{"compound": "diamond cubic elemental silicon", "system": "germanium–nitrogen complex (Ge(Si)–N(Si)), charge 0, C3v symmetry, local vibrational mode: the only one, 2-fold degenerate", "method": "DFT (r2SCAN)", "harmonic vibrational frequency [cm⁻¹]": 654, "harmonic frequency calculated in the 64-atom host supercell with one k-point [cm⁻¹]": 646, "harmonic frequency ω with nitrogen-15 substituted for the defect's nitrogen-14 atom [cm⁻¹]": 637}
{"compound": "α-cristobalite SiO2(101) slab bearing 4.9 single silanols (≡Si-OH) per square nanometer of surface", "system": "band of the rock of CH3 bonded to N (mixed with the bend of OH bonded to Si; umbrella of CH3 bonded to Si; the highest in wavenumber of 4 such; one mode per cell) at the reacting site after the step O-H* + SiMe2(NMe2)2 → O-SiMe2(NMe2)* + HNMe2, 1.6 nm² cell", "method": "DFT (PBEsol)", "remark": "such values missed their lab check in r2SCAN+rVV10; the product may have lower forms", "harmonic frequency [cm⁻¹]": 1234}